Computed values

When the (100) surface of TaWAu (P4/nmm) (6.6 Å film) is calculated with DFT-r2SCAN, the mean nearest-neighbour (NN) spacing is 2.679 Å, the film thickness measured between the outermost atomic centers is 5.205 Å and the smallest interatomic separation is 2.588 Å.

We ran rSCAN on TiGeO4 (I4_1/a, tetragonal) (remark: doubtful: it includes the strain energy of another functional's geometry) and found that its E_f is -2.46 eV atom⁻¹.

When a (110) film of MgRuGa (about 14 Å thick, with Al for the outermost Ga) is calculated with HISS, the electron work function is 4.32 eV.

We ran DFT-HSE06 on a (100) film of Rb2AuCuTe2 (about 8 Å thick (on the ordered crystal's own axes), with Cs for the outermost Rb) and found that its computed smallest valence-to-conduction band gap at the same k-point is 2.147 eV.

We ran DFT-r2SCAN on the (001) facet of InMgCa (Pnma, orthorhombic) (17.5 Å film) and found that its DOS near E_F (about ±0.2 eV) is 0.699 states/eV per atom.

When GaAl3Mg4S10 (Cm, monoclinic) is calculated with rev-vdW-DF2, the volume per atom is 20.0 Å^3/atom.

When neutral V_Te (next to 2 Cd and 2 Hg) in Hg2CdSeTe2 (Imm2, orthorhombic) (30-atom cell, from the pure elements) is calculated with DFT-r2SCAN, the formation energy is 1.78 eV.

We ran PBEsol+DMFT on Ti_In in corundum-type diindium trisulfide (1 in 16) and found that its largest long-lived d-shell local moment in the paramagnetic state is 0.905 μ_B and its maximum short-time (τ = 0) d-shell moment is 1.502 μ_B.

When neutral Zn_Al in Al3CrZn2O8 (R-3m, rhombohedral) (28-atom cell) is calculated with DFT-HSE06, the computed width of the largest electronic gap close to E_F is 3.503 eV, the computed energy separation between the highest filled and lowest empty states is 0.000 eV, the cell spin magnetic moment is 5 μ_B and the maximum site-projected spin moment is 2.344 μ_B.

When Sn8AuAgNi4 (C2/m, monoclinic) is calculated with DFT-PBEsol, the DOS near E_F (about ±0.4 eV) is 0.379 states/eV per atom and the mixing enthalpy with respect to R-3m Ni2AuSn4 and R-3m Ni2AgSn4 is 0.796 meV per atom.

When InTlF3 (I4/mmm, tetragonal) is calculated with r²SCAN+rVV10, the volume per atom is 18.2 Å^3/atom.

We ran sX-LDA on rubidium(I) oxide (R-3m, rhombohedral) and found that its computed smallest valence-to-conduction band gap at the same k-point is 1.369 eV.

We ran HSE12s on a slab model of the (110) surface of Pt4MoW (about 8 Å thick) and found that its DOS near E_F (about ±0.2 eV) is 0.619 states/eV per atom.

We ran M06-SX on a neutral Zn vacancy (site 2 of 3) in Mg2Zn3S2Te3 (Cm) (30-atom cell) and found that its computed width of the largest electronic gap close to E_F is 2.310 eV, its computed energy separation between the highest filled and lowest empty states is 0.000 eV, its cell spin magnetic moment is 0.000 μ_B and its maximum site-projected spin moment is 0.000 μ_B.

When Ta4CoSi (I422) is calculated with DFT-PBEsol (remark: without LO-TO splitting), the highest-frequency Γ mode without LO–TO splitting is 429 cm^-1.

We ran SCAN+rVV10 on Ag8PdZnAl2 (P4mm) (middle pair) and found that its DOS near E_F (about ±0.4 eV) is 0.285 states/eV per atom.

We ran DFT-r2SCAN on Sb_Te in BiInTe (Pnma, orthorhombic) (1 in 8) (remark: doubtful) and found that its cell spin magnetic moment is 0.333 μ_B and its maximum site-projected spin moment is 0.070 μ_B.

We ran DFT-PBEsol on C_Se in AISe (R-3m, rhombohedral) (3.85% C) and found that its DOS near E_F (about ±0.4 eV) is 0.372 states/eV per atom.

When the (100) facet of BeAs2 (P2_1/c, monoclinic) (8.4 Å film) is calculated with DFT-r2SCAN, the surface formation energy is 0.58 J/m2.

We ran DFT-HSE06 on the (110) facet of Ir5VNb4 (P4/mmm, tetragonal) (8.0 Å film) and found that its electron work function is 4.55 eV.

We ran DFT-r2SCAN on the (010) facet of MnSc2C2 (C2/m, monoclinic) (9.3 Å film) and found that its electron work function is 3.80 eV.

When Sc_Nb (next to 4 Nb and 4 Ti) in Nb3Ti (P4/mmm, tetragonal) (8.33% Sc) is calculated with DFT-HSE06, the DOS near E_F (about ±0.4 eV) is 1.115 states/eV per atom.

We ran MACE-MPA-0 (machine-learned potential) on Pd2CoFeAsP (I2_12_12_1, orthorhombic) and found that its volume per atom is 13.3 Å^3/atom.

When neutral O_i in Ni3Mn2Ge (R-3m, rhombohedral) (24-atom cell, from the pure elements) is calculated with r²SCAN+rVV10 (remark: doubtful: it includes the strain energy of another functional's geometry), the formation energy is -1.00 eV.

We ran DFT-PBEsol on neutral Pt_Al (4-fold site) in Al3GaPt4Sr2 (P-4m2, tetragonal) (30-atom cell) and found that its DOS near E_F (about ±0.4 eV) is 0.462 states/eV per atom.

When MoNiCu (P-6m2) is calculated with DFT-PBEsol (remark: without LO-TO splitting), the highest-frequency Γ mode without LO–TO splitting is 299 cm^-1.

We ran r²SCAN+D3(BJ)-ATM on Zn2HgCdTe4 (Cm, monoclinic) and found that its harmonic average of the effective mass of holes over crystal directions is 0.208 m0.

When GaAl5Cu4Sc2 (Cmmm, orthorhombic) is calculated with optB86b-vdW (remark: doubtful: it includes the strain energy of another functional's geometry), the E_f is -0.33 eV atom⁻¹.

We ran DFT-r2SCAN on Na_Zr in Al3Au2IrZrHf2 (Amm2, orthorhombic) (1 in 4) and found that its DOS near E_F (about ±0.4 eV) is 0.491 states/eV per atom.

We ran LDA (VWN) on Sb_Se (next to 1 Ta and 2 W) in a sheet of WTaS2Se2 (1 in 12) and found that its DOS near E_F (about ±0.4 eV) is 0.446 states/eV per atom.

We ran HISS on Ti5NbRu6 (Immm) and found that its DOS near E_F (about ±0.4 eV) is 0.196 states/eV per atom.

We ran BEEF-vdW on a neutral Au-on-Cu antisite (next to 1 Au and 11 Cu) in AuCu4 (Immm) (35-atom cell) and found that its DOS near E_F (about ±0.4 eV) is 0.284 states/eV per atom.